yttrium orthoaluminate (YAlO3) (space group No. 62) was studied in DFT (PBEsol), where its m_e* equals 1.49 m0.
Within HSE06 hybrid DFT, the barium bismuth tantalum oxide Ba2BiTaO6 (space group No. 148) (P = 6 GPa) is found to have a unit-cell edge length a of 6.011 Å, a c of 14.44 Å, a density of 8.387 g/cm^3, a mean NN distance of 2.147 Å, a smallest first-neighbour distance of oxygen of 1.978 Å and a longest O–X distance (X = first-shell neighbor) of 1.978 Å.
Within r2SCAN meta-GGA, VSnO2 (space group R-3m) is found to have a D(E) averaged from about 0.2 eV below to about 0.2 eV above E_F of 0.328 states/eV per atom, an average Fermi velocity of 4.587 10⁵ m/s, a spin polarization ratio near the Fermi energy of 68.55 % and a maximum spin magnetic moment on a single atom of 1.829 Bohr magnetons.
Within DFT (PBEsol), the titanium niobium molybdenum oxide TiNbMo2O6 (space group No. 146) (P = 5 GPa) (remark: doubtful) is found to have a volume of 10.4 Å³ per atom.